Q: What does DFT-r2SCAN give for a (110) slab of NiCuP6 [Pn-3, no. 201]?
A: The r2SCAN molecular adsorption energy of H2S is -0.61 eV.

Q: What does r²SCAN+D4 give for Ta3V3MoSe14 [R3] (remark: the magnetic order is undecided)?
A: The magnetic moment per atom is 0.3 Bohr magnetons per atom.

Q: What does DD-r²SCANH with spin-orbit coupling give for GeSeS [P2_1/c, no. 14]?
A: The excess of the smallest direct bandgap over the fundamental bandgap at the DD-r2SCANH level is 0.33 eV.

Q: What does DFT-r2SCAN give for the (100) surface of ZrTaIr2GeSb [P-4m2]?
A: The E_surf is 2.1 J/m².

Task: estimate the G₀W₀@r²SCAN, with spin-orbit coupling where it matters, averaged at 300 K, over all directions result for RbHfAsSe [P2_1/m, no. 11] (start: r²SCAN, carriers: electrons).
Answer: mean G₀W₀ electron effective mass 0.59 m_e

Q: What does r²SCANh give for CuGa15As15I [Cm]?
A: The magnetic moment per atom is 0.0 Bohr magnetons per atom.

Task: estimate the DFT-r2SCAN result for full-Heusler Fe2TiGe [Fm-3m].
Answer: volume per atom 12 Å3/atom

Task: estimate the DFT-r2SCAN result for Zr2OsPd2Tl2 [I4/mmm].
Answer: magnetic moment per atom 0.0 Bohr magnetons per atom

Q: What does DFT-r2SCAN give for HfMo2O8 [P-31c]?
A: The volume per atom is 16 Å3/atom.

Q: What does DFT-r2SCAN give for L12 TaRh3 [Pm-3m]?
A: The rigidity modulus is 166 GPa and the elastic modulus is 417 GPa.

Q: What does DFT-r2SCAN give for Sr2PtTiO6 [P21/c]?
A: The magnetic moment per atom is 0.0 Bohr magnetons per atom.

Q: What does DFT-r2SCAN give for HfMoN [P4/nmm]?
A: The E_form is -1.3 eV per atom.

Q: What does r²SCAN+rVV10 give for Na3LiBi4Se8 [R-3m]?
A: The rigidity modulus is 25 GPa and the elastic modulus is 63 GPa.

Q: What does DFT-r2SCAN give for CsLi4Mg2V3Si12O36 [C2]?
A: The bulk elastic modulus is 45 GPa.

Task: estimate the DFT-r2SCAN result for Li2Ca6YMg2Co4MnSi8O32 [P1, no. 1].
Answer: E_form -2.8 eV per atom

Task: estimate the DFT-r2SCAN result for CsK2Cu3P2 [R-3m, no. 166].
Answer: mass density 3.92 g/cm^3, energy relative to competing phases -19 meV/atom and E_coh 3.03 eV per atom